Simulation summary

orthorhombic Fe14CoSi (Cmmm) by DFT (r2SCAN) -> density 7.78 g/cm³, energy above competing phases 14 meV/atom, cohesive energy 4.76 eV/atom, states at Fermi level 0.52 per eV per atom
orthorhombic ZnGeN2 (Pna21) by Boltzmann equation in r²SCAN -> share of the lattice thermal conductivity that is tunnelling between modes at 300 K by the Boltzmann equation in r2SCAN 0.32 %, ratio of the lattice thermal conductivity in r2SCAN at 300 K in the best direction to that in the worst 1.07, lattice thermal conductivity in r2SCAN at 300 K in the worst direction 61.88 W/(m K), mean width of the phonons, as a share of their frequency, in r2SCAN at 300 K 0.7 %, mean lattice thermal conductivity at 300 K by the Boltzmann equation in r2SCAN 63.95 W/(m K)